| Formula | Case | Method | Remark | Result |
|---|---|---|---|---|
| aqueous-phase [Bi(C2H5NO2)(OH)(H2O)3]2+ | distorted pentagonal pyramidal, singlet, ligand bound by 2 carboxyl O, protonated at amine N; ligand, in any protonation state: glycinate | B3LYP-D4/C-PCM with no outer waters | - | max. harmonic vib. freq. 3813 cm⁻¹ |
| a-SiO2 slab with 4.1 surface OH per nm² | reaction O-H* + Hf(NMe2)4 → O-Hf(NMe2)3* + HNMe2 (Hf(NMe2)4 = tetrakis(dimethylamido)hafnium) at a full inhibitor layer of (3-aminopropyl)triethoxysilane (bound by APTES + H* → SiC7H18NO2* + C2H6O; 1.4 per nm²), 1.45 nm² cell | r²SCAN+rVV10 | not checked against measurements; one patch of a glass that a learned potential made; the slab has a lower form | ΔE_rxn (separated reactants → adsorbed products) -0.81 eV; reaction energy to the fully separated products, referenced to the separated reactants -1.03 eV |
| amorphous InGaZnO4 of low density (5.24 g/cm³) | O atom (neighbours Zn at 1.90 Å (which has 3 O), Zn at 1.90 Å (3 O), Zn at 1.95 Å (4 O); 2.81 Å from the defect) at an O vacancy holding one H (charge +1; as H on metal; the missing O was bonded to 1 In and 2 Zn; nearest metals In at 1.9 Å, Zn at 2.2 Å, Zn at 2.3 Å, Zn at 3.3 Å and In at 4.1 Å) | HSE06 on r²SCAN geometries | such values missed their lab check; a learned potential made the glass; includes a lasting rearrangement of the glass | ¹⁷O QCC (C_Q) 5.31 MHz; asymmetry parameter η of the electric field gradient tensor 0.52 |
| thermal ALD of Mo on Mo(110) from MoO2Cl2, then O2 | doses: 10 Pa for 2 s then 100 Pa for 10 s, with 5 s purges | a mean-field microkinetic model on rev-vdW-DF2 (worse than guessing on published processes) | this model missed its lab check; saturation is unsure, as dense layers rebuild the surface; no growth of Mo, with solid MoO2 favoured; that may be false, as this functional puts deposition too far uphill | net GPC (Mo, 100 °C) 0.00 atoms/nm²; net GPC (Mo, 200 °C) 0.00 atoms/nm²; net GPC (Mo, 300 °C) 0.00 atoms/nm²; net GPC (Mo, 400 °C) 0.00 atoms/nm² |
| gaseous GeMe3(Me-amd) | Me-amd: N,N'-dimethylacetamidinato | PBE0-D3(BJ) | - | shortest Ge-C distance, centre to ligand 1.942 Å; longest center-to-ligand Ge-C distance 1.956 Å; shortest Ge-N distance, centre to ligand 1.885 Å; longest center-to-ligand Ge-N distance 2.808 Å; IAO partial charge of the central Ge atom 1.12 e; atoms-in-molecules (AIM) charge of the central Ge atom 1.77 e |
| bare Ru(0001) | 1,3-dimethylimidazol-2-ylidene adsorbed, 1.01 nm² cell, gas at 10 Pa | transition-state theory on r²SCAN+rVV10 | - | lg θ_eq for molecular adsorption at 250 °C, with no reactions considered 0.0 |
| free-standing (110) slab of tetragonal (P42/nmc) HfO2 with 6 cation layers | indexed on a 3.6 × 3.6 × 5.2 Å cell, 2×1 cell, bare, held to its symmetry | one-shot HSE06 on r²SCAN+rVV10 orbitals and geometries | not checked against measurements | total energy of the corresponding bulk phase relative to the bulk m-phase (P21/c) 155.5 meV per cation |
| HF-covered GaAs(110) (4.4 HF/nm², initially bare) | 1.35 nm² cell | r²SCAN+rVV10 | this method missed its lab check on level shifts | shift of the vacuum level from the unmodified surface, relative to the potential deep in the slab 1.02 eV |
| a single Ru adatom on one layer of pseudomorphic Nb on W(110) | - | DFT-PBEsol | not checked against measurements; the added element's arrangement is assumed | surface migration energy by the hopping mechanism, easiest direction 0.636 eV |
| F absorbed interstitially just beneath the NiAl(110) surface with Al/Ni termination | 1.4 F atoms/nm², most stable site up to 2.15 Å deep | RPBE on rescaled rev-vdW-DF2 geometries | the same calculation in rev-vdW-DF2 missed its lab check on pure metals | ΔE_abs(F) vs. HF(g) − ½ H2(g) (< 0 exothermic) 2.63 eV |
| formation of MoOI4 and N2 from MoI4 and N2O by gas-phase O-atom transfer | - | transition-state theory with Eckart tunneling on r²SCAN-D4//ωB97X-D3(BJ) | the same calculation in ωB97M-V missed its lab check on rates; spin-contaminated; needs a change of spin, so may be far slower; a path in another spin may be far faster | decadic logarithm of the infinite-pressure rate coefficient in cm³ s⁻¹ molecule⁻¹ for the singlet route at 100 °C -27.9; decadic logarithm of the infinite-pressure rate coefficient in cm³ s⁻¹ molecule⁻¹ for the singlet route at 200 °C -25.0; decadic logarithm of the infinite-pressure rate coefficient in cm³ s⁻¹ molecule⁻¹ for the singlet route at 300 °C -22.9; decadic logarithm of the infinite-pressure rate coefficient in cm³ s⁻¹ molecule⁻¹ for the singlet route at 400 °C -21.4 |
| bare TiN(100) slab | MoCl5 adsorbed on a full inhibitor layer of pyridine (bound by pyridine → C5H4N* + ½ H2; 4.5 per nm²), 1.78 nm² cell, gas at 10 Pa | transition-state theory on rev-vdW-DF2//r²SCAN+rVV10 | not checked against measurements; each molecule is taken to wait as the bound ion; its electronic state is in doubt; the adsorbed precursor is ionized, so this holds only at about one per cell; with estimated vibrations | lg θ_eq for molecular adsorption at 400 °C, with no reactions considered -0.1 |
| p(2×2)-reconstructed Si(100) slab (initially adsorbate-free, tilted dimers) with HF added at an areal density of 5.1 nm⁻² | recoil ejection of H from the surface, kick along the outward normal to the H atom, which has 1 H-Si bond to the surface and is outermost, 1.18 nm² cell at 0 K | HSE06 on r²SCAN geometries | the same calculation in r2SCAN missed its lab check on differences between elements' cohesive energies | E_removal (neutral H to infinite separation, unrelaxed) 3.49 eV |
| oxygen vacancy near the Al2O3/GaN(0001) interface | 1.7 Å into the amorphous Al2O3 from interface 2, the N face, (000-1), of GaN against Al2O3, at a site bonded to 3 Al, Fermi level at the VBM of GaN, against O2 molecules | DFT-r2SCAN | one site in one model; not checked against measurements | formation energy for a defect charge of +1 4.99 eV |
| am-Ga2O3 | O atom (neighbours Ga at 1.84 Å (which has 4 O), Ga at 1.91 Å (5 O), Ga at 1.96 Å (3 O); 3.28 Å from the defect) at an O vacancy (charge +1; the missing O was bonded to 3 Ga; nearest metals Ga at 1.7 Å, Ga at 2.5 Å, Ga at 2.6 Å, Ga at 3.6 Å and Ga at 3.6 Å) | LAK on r²SCAN geometries | a learned potential made the glass; this form is never the stable one in HSE06 | N_s↑ − N_s↓ in the atom's PAW sphere 0.008 electrons; p contribution to the atom's net spin in its projector augmented-wave (PAW) sphere 0.049 electrons |